compound; space group; theory; remark; result
manganese fluorotitanate (MnTiF₆); #148; r2SCAN; -; bulk modulus 14 GPa
OsAc₂KSe₆; #225; BEEF-vdW; doubtful; volume 29 Å³/atom
CuAuAgSn2; P3m1; PBEsol; -; density of states within about 0.2 eV of the Fermi level 0.426 states/eV per atom
Cu₄Pt₅Ir; #123; HSE06; -; formation energy -0.1 eV/atom